DFT results

According to HISS, a (010) slab of Zn4HgS3Te2 [Cm, #8] (8.1 Å thick film) has an electron affinity (EA) of 3.44 eV.
At the HISS+SOC level, a (100) slab of perovskite strontium hafnium sulfide [Pnma, #62] (14.1 Å thick film) shows an electron affinity (EA) of 4.08 eV.
According to hybrid DFT (HSE06), a (11-20) slab of PtKO6I [P312, #149] (5.2 Å thick film) has an electron affinity (EA) of 4.32 eV.
According to r2SCAN+D4, the (10-10) surface of AlSiO3 [P-31m] (12.3 Å film) has an electron affinity (EA) of 1.70 eV.